First-principles data

CuMo$_{8}$ intermetallic in I4/mmm, tetragonal, +1.5% [110] uniaxial strain by DFT-r2SCAN => volume 15.4 Å3/atom